We ran SG4 on La2 O6 Sn1 Sr1 (R-3, No. 148) (remark: without LO-TO splitting) and found that its top zone-centre optical mode is 602 cm^-1.
When Al1 Ga1 In1 Sb3 (Cm, No. 8) is calculated with GGA-PBEsol (remark: without LO-TO splitting), the top zone-centre optical mode is 306 cm^-1.
We ran DFT-LDA on NaBrF6 (R-3m) (remark: without LO-TO splitting) and found that its top zone-centre optical mode is 581 cm^-1.
When C6H12 (P2_1/c, No. 14) is calculated with vdW-DF-cx (remark: doubtful), the hole effective mass mh* harmonically averaged over directions is 2.774 m₀.